MgZn₂O₃ [Cm, #8], ordered Cm structure with 39% unlike-atom pairs
functional: PBEsol+D3
cell volume per atom: 12 Å³ per atom